Y3Ga2Sn3 (Cmcm); DFT (r2SCAN); average Bader volume of Y: 17.3 Å³; average Bader volume of Ga: 24.6 Å³; average Bader volume of Sn: 30.4 Å³